At the transition-state theory on HSE06-D3(BJ)//r²SCAN+rVV10 level, the reaction MoO2Br* + H2 → MoHOBr(OH)* on amorphous HfO2 with 6.7 OH per nm², carrying the product of O-H* + MoO2Br2 → O-MoO2Br* + HBr (1.19 nm² surface unit cell, gas-phase pressure of 10 Pa) (remark: not checked against measurements; one patch of a glass that a learned potential made; the product can fall back, so it assumes a further step that takes 1 s; with estimated vibrations) shows a log10 of the site-normalized net reaction rate in s⁻¹ at 150 °C, with competing channels neglected of -17.8, a log10 of the site-normalized net reaction rate in s⁻¹ at 250 °C, with competing channels neglected of -16.6, a log10 of the site-normalized net reaction rate in s⁻¹ at 350 °C, with competing channels neglected of -15.9 and a log10 of the site-normalized net reaction rate in s⁻¹ at 450 °C, with competing channels neglected of -15.4.

At the transition-state theory on optB88-vdW//r²SCAN+rVV10 level, the reaction [C8H17O3P]H* + RuO4 → [C8H17O3P]RuO3(OH)* at a full inhibitor layer of octylphosphonic acid (bound by OctPO3H2 → PC8H18O3* + ½ H2; 5.4 per nm²), less one molecule per cell, on Cu (111), bare (1.48 nm² surface unit cell, gas-phase pressure of 10 Pa) (remark: not checked against measurements; from a constrained structure, not a true saddle; the rate leaves out the wait in a deeper state, so may be far too fast; the reference layer relaxed to a lower form; the top may be a constrained point on the way into the layer; with estimated vibrations) shows a log10 of the site-normalized net reaction rate in s⁻¹ at 150 °C, with competing channels neglected of 0.8, a log10 of the site-normalized net reaction rate in s⁻¹ at 250 °C, with competing channels neglected of 0.8 and a log10 of the site-normalized net reaction rate in s⁻¹ at 350 °C, with competing channels neglected of 0.4.